* CmCu2P2 [P-3m1]: r2SCAN field gradient Vzz (Cu) 1.07 ×10²¹ V/m², field gradient's asymmetry (Cu) 0.00, quadrupole coupling size (Cu) 5.72 MHz, highest NQR line (Cu) 2.86 MHz, field gradient Vzz (P) -0.43 ×10²¹ V/m², field gradient's asymmetry (P) 0.00